Computed values

crystal & space group & case & functional & remark & result \\
\hline
CsCl-type YTl & Pm-3m & r2SCAN structure & DFT-HSE06 & - & ρ₀λ product (constant mean free path approximation) 17.9 ×10⁻¹⁶ Ω m² \\
SrPd2Si2 & I4/mmm & r2SCAN structure & r²SCAN+SOC & - & (ρ₀λ)_a, constant mean free path 10.7 ×10⁻¹⁶ Ω m²; ρλ along the c axis at constant λ 12.1 ×10⁻¹⁶ Ω m²; constant-mean-free-path ρλ (harmonic mean over the three principal axes) 11.1 ×10⁻¹⁶ Ω m² \\
ScAu2In & Fm-3m & r2SCAN structure & DFT-PBEsol & - & ρ₀λ product (constant mean free path approximation) 11.1 ×10⁻¹⁶ Ω m² \\
Pt3Ga7 & Im-3m & r2SCAN structure & LAK & - & ρ₀λ product (constant mean free path approximation) 17.9 ×10⁻¹⁶ Ω m² \\
LaRh3 & R-3m & r2SCAN structure & DFT-PBEsol & - & (ρ₀λ)_a, constant mean free path 11.4 ×10⁻¹⁶ Ω m²; ρλ along the c axis at constant λ 14.1 ×10⁻¹⁶ Ω m²; constant-mean-free-path ρλ (harmonic mean over the three principal axes) 12.2 ×10⁻¹⁶ Ω m² \\
AuSn2 & Pbca & r2SCAN structure, axes a < b < c & DFT-PBEsol & - & (ρ₀λ)_a, constant mean free path 20.4 ×10⁻¹⁶ Ω m²; b-axis ρ₀λ figure of merit in the constant-mean-free-path approximation 21.4 ×10⁻¹⁶ Ω m²; ρλ along the c axis at constant λ 32.6 ×10⁻¹⁶ Ω m²; constant-mean-free-path ρλ (harmonic mean over the three principal axes) 23.8 ×10⁻¹⁶ Ω m² \\
LaRu3B2 & P6/mmm & r2SCAN structure & LAK & - & (ρ₀λ)_a, constant mean free path 12.1 ×10⁻¹⁶ Ω m²; ρλ along the c axis at constant λ 8.64 ×10⁻¹⁶ Ω m²; constant-mean-free-path ρλ (harmonic mean over the three principal axes) 10.7 ×10⁻¹⁶ Ω m² \\
A15 triniobium aluminide & - & r2SCAN structure & DFT-HSE06 & the lattice has imaginary phonons at 295 K in one or more functionals & ρ₀λ product (constant mean free path approximation) 7.52 ×10⁻¹⁶ Ω m² \\
ZrCl (zirconium(I) chloride) & R-3m & r2SCAN structure & LAK & without dispersion, so weakly bound layers or chains may lie too far apart; the lattice has imaginary phonons at 295 K in one or more functionals & (ρ₀λ)_a, constant mean free path 86.6 ×10⁻¹⁶ Ω m²; ρλ along the c axis at constant λ 3840 ×10⁻¹⁶ Ω m²; constant-mean-free-path ρλ (harmonic mean over the three principal axes) 128 ×10⁻¹⁶ Ω m² \\
Ru5Si3 & Pbam & r2SCAN structure, axes c < a < b & DFT-PBEsol & - & (ρ₀λ)_a, constant mean free path 19.0 ×10⁻¹⁶ Ω m²; b-axis ρ₀λ figure of merit in the constant-mean-free-path approximation 22.2 ×10⁻¹⁶ Ω m²; ρλ along the c axis at constant λ 9.81 ×10⁻¹⁶ Ω m²; constant-mean-free-path ρλ (harmonic mean over the three principal axes) 15.0 ×10⁻¹⁶ Ω m² \\
LaPd5 & P6/mmm & r2SCAN structure & DFT-HSE06 & - & (ρ₀λ)_a, constant mean free path 14.4 ×10⁻¹⁶ Ω m²; ρλ along the c axis at constant λ 10.1 ×10⁻¹⁶ Ω m²; constant-mean-free-path ρλ (harmonic mean over the three principal axes) 12.6 ×10⁻¹⁶ Ω m² \\
Hf2CuSi4 & Cmcm & r2SCAN structure, axes c < a < b & DFT-r2SCAN & - & (ρ₀λ)_a, constant mean free path 16.2 ×10⁻¹⁶ Ω m²; b-axis ρ₀λ figure of merit in the constant-mean-free-path approximation 51.5 ×10⁻¹⁶ Ω m²; ρλ along the c axis at constant λ 20.2 ×10⁻¹⁶ Ω m²; constant-mean-free-path ρλ (harmonic mean over the three principal axes) 22.9 ×10⁻¹⁶ Ω m² \\
CaAuIn & Pnma & r2SCAN structure, axes b < a < c & DFT-r2SCAN & - & (ρ₀λ)_a, constant mean free path 31.2 ×10⁻¹⁶ Ω m²; b-axis ρ₀λ figure of merit in the constant-mean-free-path approximation 17.4 ×10⁻¹⁶ Ω m²; ρλ along the c axis at constant λ 19.7 ×10⁻¹⁶ Ω m²; constant-mean-free-path ρλ (harmonic mean over the three principal axes) 21.4 ×10⁻¹⁶ Ω m² \\
L12 ScPd3 & Pm-3m & r2SCAN structure & DFT-r2SCAN & - & ρ₀λ product (constant mean free path approximation) 12.0 ×10⁻¹⁶ Ω m² \\
AuCu3-type YSn3 & - & r2SCAN structure & r²SCAN+SOC & - & ρ₀λ product (constant mean free path approximation) 9.57 ×10⁻¹⁶ Ω m² \\
Pd3In & Pm-3m & - & DFT-r2SCAN & not checked against measurements & ρ₀λ product (constant mean free path approximation) 9.95 ×10⁻¹⁶ Ω m² \\
AuAl & P21/m & - & RPBE & not checked against measurements & ρλ product (constant mean free path), xx, along a 18.9 ×10⁻¹⁶ Ω m²; resistivity–mean free path product ρλ, yy component along b, constant-λ approximation 15.2 ×10⁻¹⁶ Ω m²; resistivity–mean-free-path product ρλ, zz, constant-λ approximation 9.70 ×10⁻¹⁶ Ω m²; off-diagonal xz component of the product of resistivity and mean free path, constant-λ model 0.917 ×10⁻¹⁶ Ω m²; orientation-averaged ρ₀λ figure of merit in the constant-mean-free-path approximation 13.5 ×10⁻¹⁶ Ω m² \\
LiZnGe & P-6m2 & r2SCAN structure & DFT-HSE06 & - & (ρ₀λ)_a, constant mean free path 20.2 ×10⁻¹⁶ Ω m²; ρλ along the c axis at constant λ 52.1 ×10⁻¹⁶ Ω m²; constant-mean-free-path ρλ (harmonic mean over the three principal axes) 25.4 ×10⁻¹⁶ Ω m² \\
BaPtSi3 & I4mm & r2SCAN structure & DFT-HSE06 & - & (ρ₀λ)_a, constant mean free path 14.6 ×10⁻¹⁶ Ω m²; ρλ along the c axis at constant λ 23.4 ×10⁻¹⁶ Ω m²; constant-mean-free-path ρλ (harmonic mean over the three principal axes) 16.7 ×10⁻¹⁶ Ω m² \\
NbRh3 & P6_3/mmc & - & DFT-HSE06 & not checked against measurements & (ρ₀λ)_a, constant mean free path 10.4 ×10⁻¹⁶ Ω m²; ρλ along the c axis at constant λ 8.15 ×10⁻¹⁶ Ω m²; orientation-averaged ρ₀λ figure of merit in the constant-mean-free-path approximation 9.53 ×10⁻¹⁶ Ω m² \\
Ta3Be2 & P4/mbm & - & DFT-HSE06 & not checked against measurements & (ρ₀λ)_a, constant mean free path 12.1 ×10⁻¹⁶ Ω m²; ρλ along the c axis at constant λ 6.80 ×10⁻¹⁶ Ω m²; orientation-averaged ρ₀λ figure of merit in the constant-mean-free-path approximation 9.60 ×10⁻¹⁶ Ω m² \\
In4PbBi3 & I4/mcm & r2SCAN structure & DFT-PBEsol & without dispersion, so weakly bound layers or chains may lie too far apart & (ρ₀λ)_a, constant mean free path 17.9 ×10⁻¹⁶ Ω m²; ρλ along the c axis at constant λ 47.9 ×10⁻¹⁶ Ω m²; constant-mean-free-path ρλ (harmonic mean over the three principal axes) 22.7 ×10⁻¹⁶ Ω m² \\
Nb3Ga2 & P4/mbm & r2SCAN structure & DFT-HSE06 & - & (ρ₀λ)_a, constant mean free path 27.0 ×10⁻¹⁶ Ω m²; ρλ along the c axis at constant λ 11.6 ×10⁻¹⁶ Ω m²; constant-mean-free-path ρλ (harmonic mean over the three principal axes) 18.7 ×10⁻¹⁶ Ω m² \\
BaAl2Si2 & I4/mmm & r2SCAN structure & DFT-PBEsol & - & (ρ₀λ)_a, constant mean free path 30.5 ×10⁻¹⁶ Ω m²; ρλ along the c axis at constant λ 34.9 ×10⁻¹⁶ Ω m²; constant-mean-free-path ρλ (harmonic mean over the three principal axes) 31.8 ×10⁻¹⁶ Ω m² \\
IrGe4 & P3_121 & r2SCAN structure & r²SCAN+SOC & - & (ρ₀λ)_a, constant mean free path 79.7 ×10⁻¹⁶ Ω m²; ρλ along the c axis at constant λ 23.5 ×10⁻¹⁶ Ω m²; constant-mean-free-path ρλ (harmonic mean over the three principal axes) 44.4 ×10⁻¹⁶ Ω m² \\
La3Pd4Ge4 & Immm & r2SCAN structure, axes a < b < c & r²SCAN+SOC & - & (ρ₀λ)_a, constant mean free path 12.6 ×10⁻¹⁶ Ω m²; b-axis ρ₀λ figure of merit in the constant-mean-free-path approximation 17.6 ×10⁻¹⁶ Ω m²; ρλ along the c axis at constant λ 31.5 ×10⁻¹⁶ Ω m²; constant-mean-free-path ρλ (harmonic mean over the three principal axes) 17.9 ×10⁻¹⁶ Ω m² \\
CaNi2Si & P63/mmc & r2SCAN structure & DFT-PBEsol & - & (ρ₀λ)_a, constant mean free path 7.23 ×10⁻¹⁶ Ω m²; ρλ along the c axis at constant λ 34.1 ×10⁻¹⁶ Ω m²; constant-mean-free-path ρλ (harmonic mean over the three principal axes) 9.80 ×10⁻¹⁶ Ω m² \\
HfSiSe (hafnium silicon selenide) & P4/nmm & r2SCAN structure & DFT-PBEsol & - & (ρ₀λ)_a, constant mean free path 22.7 ×10⁻¹⁶ Ω m²; ρλ along the c axis at constant λ 141 ×10⁻¹⁶ Ω m²; constant-mean-free-path ρλ (harmonic mean over the three principal axes) 31.5 ×10⁻¹⁶ Ω m² \\
δ-Pd2Al3 & P-3m1 & - & DFT-r2SCAN & not checked against measurements & (ρ₀λ)_a, constant mean free path 12.9 ×10⁻¹⁶ Ω m²; ρλ along the c axis at constant λ 19.6 ×10⁻¹⁶ Ω m²; orientation-averaged ρ₀λ figure of merit in the constant-mean-free-path approximation 14.6 ×10⁻¹⁶ Ω m² \\
Ca2Pd2Ga & C2/c & r2SCAN structure, axes b < c < a & DFT-HSE06 & - & constant-mean-free-path ρλ (harmonic mean over the three principal axes) 33.8 ×10⁻¹⁶ Ω m² \\
Li (elemental lithium) & Im-3m & r2SCAN structure & DFT-PBEsol & - & ρ₀λ product (constant mean free path approximation) 9.66 ×10⁻¹⁶ Ω m² \\
SrPdSn3 & I4mm & r2SCAN structure & LAK & - & (ρ₀λ)_a, constant mean free path 17.3 ×10⁻¹⁶ Ω m²; ρλ along the c axis at constant λ 24.8 ×10⁻¹⁶ Ω m²; constant-mean-free-path ρλ (harmonic mean over the three principal axes) 19.2 ×10⁻¹⁶ Ω m² \\